Simulation summary

According to CCSD(T) with measured sublimation enthalpies, the reaction Ru(C6H6)(chd)(g) + 31/2 O2(g) → Ru(s) + 12 CO2(g) + 7 H2O(g) (chd: 1,3-cyclohexadiene) has a Δ_rH(298 K) of -69.58 eV.
According to ωB97M(2) with measured sublimation enthalpies, the reaction Mo((CH3)3CN)2(N(CH3)2)2(g) + 2/3 (CH3)2NNH2(g) → Mo(s) + 8/3 CH3C(CH3)NH(g) + 5/3 HN(CH3)2(g) + CH3NCH2(g) (remark: the same calculation in ωB97M-V missed its lab check) has a Δ_rH(298 K) of 1.09 eV.
According to ωB97M(2) with measured sublimation enthalpies, the reaction Rh(hfac)(CO)2(g) + 9/2 HCHO(g) → Rh(s) + 3/2 C2H2(g) + 17/2 CO(g) + 1/2 H2(g) + 6 HF(g) (hfac: hexafluoroacetylacetonate) (remark: the same calculation in ωB97M-V missed its lab check) has a Δ_rH(298 K) of 1.78 eV.
According to ωB97M-V with measured sublimation enthalpies, the reaction 1/2 [IrCl3]2(g) + 3/2 SiH(CH3)3(g) → Ir(s) + 3/2 SiCl(CH3)3(g) + 3/2 HCl(g) (remark: this method missed its lab check) has a Δ_rH(298 K) of -4.08 eV.